Computed values

Calculations on a nitrogen vacancy defect in hexagonal BN (at the measured lattice, charge 0, spin 1/2, about Cs symmetry, nucleus: B with 2 N at 1.44 Å, with the most spin) with r²SCAN on HSE06 geometries yield a ¹¹B nuclear quadrupole coupling eQV_zz/h of 3.25 MHz and a net unpaired spin inside the atomic Voronoi polyhedron of 0.380 electrons.